Simulation summary

Formula, Symmetry, Case, Theory, Remark, Result
Cu3Au-type Pt3Cd, -, -, r2SCAN meta-GGA, -, electric field gradient Vzz at Pt -7.53 ×10²¹ V/m²; asymmetry parameter of the electric field gradient at Pt 0.00
CaNi2Pt3, P6/mmm, -, r2SCAN meta-GGA, "The state that began with all its spins parallel has lost its moments, and lies 13 meV per spin above this order in r2SCAN, which is far less than parallel spins do in the model. So its spins don't follow the model, and none of these values can be relied on", magnetic transition temperature from mean-field theory (MFT) 119 K; paramagnetic Curie temperature θp -105 K; highest magnon speed 63 km s⁻¹
AuGeTe, Pca21, 197Au Mössbauer spectrum, r2SCAN meta-GGA, -, ΔEQ(Au) 0.47 mm/s; electric field gradient Vzz at Au 4.04 ×10²¹ V/m²; asymmetry parameter of the electric field gradient at Au 0.79
CrNb3Se6, P6_322, -, r2SCAN + SOC, -, selenium orbital moment m_orb for S ∥ c 0.001 μ_B; μ_orb of Cr (spins ∥ [120]) 0.019 μ_B; μ_orb of Se (spins ∥ [120]) 0.003 μ_B
V6MnFe, P4/mmm, -, r2SCAN + SOC, -, manganese orbital moment m_orb for S ∥ c 0.005 μ_B; iron orbital moment m_orb for S ∥ c 0.033 μ_B; μ_orb of Mn (spins ∥ a) 0.005 μ_B; μ_orb of Fe (spins ∥ a) 0.032 μ_B
LaSc2Fe, P4/mmm, -, r2SCAN + SOC, -, magnetocrystalline anisotropy coefficient 0.18 MJ/m³; E_MCA 0.10 meV per magnetic atom
NaAgCrBr6, P312, -, r2SCAN meta-GGA, -, Curie temperature (Tc) 76 K; magnetic transition temperature from mean-field theory (MFT) 85 K; paramagnetic Curie temperature θp 85 K; magnon bandwidth W 26 meV
orthorhombic perovskite lead zirconate, Pbam, "Fe atom occupying a Zr lattice site, in the growth environment that most promotes this defect", r2SCAN with HSE06 band edges, further charges may be stable, formation energy at the VBM for charge state +1 0.31 eV; formation energy at the VBM for charge state 0 1.04 eV